DFT results

r²SCAN+rVV10 gives an M-phase (P21/c) HfO2 (001) film with 6 layers of metal ions and vacuum on both sides (2×1 cell, bare, doped with 2 Gd for Hf and 1 O vacancy per 53 Å² cell, dopants in the outermost cation layer) (remark: this method missed its lab check; includes a lasting rearrangement of the host; the doped film is only metastable with the dopants in the middle) a segregation energy from the film's middle (negative if favorable) of -1.208 eV per Gd.

one-shot HSE06 on r²SCAN+rVV10 orbitals and geometries predicts that an M-phase (P21/c) ZrO2 (-111) film with 6 layers of metal ions and vacuum on both sides (Gd-doped in the first subsurface cation layer, 2 Gd on Zr sites and 1 oxygen vacancy per 44 Å², unpassivated) (remark: the same calculation in r2SCAN+rVV10 missed its lab check) has a segregation energy from the film's middle (negative if favorable) of -0.337 eV per Gd.